Calculated properties

monoclinic hafnium dioxide, Ta_Hf-Ba_Hf associate, net spin 0 μB at charge +1 and 1 μB at charge 0 by HSE06 hybrid DFT (remark: one charge is never the lowest (negative U)) -> configuration coordinate displacement ΔQ for the +1/0 transition 4.72 amu^½ Å, largest atom displacement on changing charge state, +1/0 0.45 Å
HZO (HfZrO4) [No. 7], V_Zr-V_O associate, on the O site with 1 Hf + 2 Zr neighbours at a mean 2.11 Å, net spin 0 μB at charge -2 and 1 μB at charge -3 by r2SCAN meta-GGA -> configuration coordinate displacement ΔQ for the -2/-3 transition 2.94 amu^½ Å, largest atom displacement on changing charge state, -2/-3 0.28 Å
4H-silicon carbide, V_C-F_C associate, on the hexagonal site of C and the quasi-cubic site of C, net spin 0 μB at charge +1 and 1 μB at charge 0, in a metastable form at charge 0 by HSE06 hybrid DFT (remark: it has rearranged away from the named sites) -> configuration coordinate displacement ΔQ for the +1/0 transition 1.32 amu^½ Å, largest atom displacement on changing charge state, +1/0 0.13 Å
α-Al2O3 [R-3c], Ge on Al's site, net spin 0 μB at charge +1 and 1 μB at charge 0 by HISS (remark: one charge is never the lowest (negative U)) -> configuration coordinate displacement ΔQ for the +1/0 transition 1.93 amu^½ Å, largest atom displacement on changing charge state, +1/0 0.18 Å
wurtzite AlN [P63mc], Zn on Al's site next to interstitial H, net spin 1 μB at charge +1 and 0 μB at charge 0 by r2SCAN meta-GGA (remark: one charge would lose its carrier to a band) -> configuration coordinate displacement ΔQ for the +1/0 transition 0.92 amu^½ Å, largest atom displacement on changing charge state, +1/0 0.08 Å
α-quartz silicon dioxide [No. 154], H_i-Al_Si associate, net spin 1 μB at charge +1 and 0 μB at charge 0 by HISS -> configuration coordinate displacement ΔQ for the +1/0 transition 2.00 amu^½ Å, largest atom displacement on changing charge state, +1/0 0.17 Å
diamond cubic silicon, Mn_i-Ga_Si associate, net spin 5 μB at charge +1 and 4 μB at charge 0 by HSE06 hybrid DFT -> configuration coordinate displacement ΔQ for the +1/0 transition 1.07 amu^½ Å, largest atom displacement on changing charge state, +1/0 0.07 Å
α-gallium(III) nitride, V_N-Mn_Ga associate, net spin 3 μB at charge +2 and 4 μB at charge +1 by HSE06 hybrid DFT -> configuration coordinate displacement ΔQ for the +2/+1 transition 2.01 amu^½ Å, largest atom displacement on changing charge state, +2/+1 0.17 Å
A-type lanthanum(III) oxide, N_O center, net spin 0 μB at charge +7 and 1 μB at charge +6, in a metastable form at charge +7 by HSE06 hybrid DFT (remark: it has rearranged away from the named sites; one charge is never the lowest (negative U); an unsure charge correction; one charge would lose its carrier to a band) -> configuration coordinate displacement ΔQ for the +7/+6 transition 3.33 amu^½ Å, largest atom displacement on changing charge state, +7/+6 0.19 Å
c-indium sesquioxide, Tc_In center, on the In site with 6 O neighbours at a mean 2.19 Å, net spin 2 μB at charge +2 and 3 μB at charge +1, in a metastable form at charge +1 by r2SCAN meta-GGA -> configuration coordinate displacement ΔQ for the +2/+1 transition 2.15 amu^½ Å, largest atom displacement on changing charge state, +2/+1 0.16 Å
β-silicon nitride, P_Si-P_Si associate, net spin 0 μB at charge 0 and 1 μB at charge -1 by HISS (remark: it has rearranged away from the named sites; one charge is never the lowest (negative U)) -> configuration coordinate displacement ΔQ for the 0/-1 transition 3.01 amu^½ Å, largest atom displacement on changing charge state, 0/-1 0.44 Å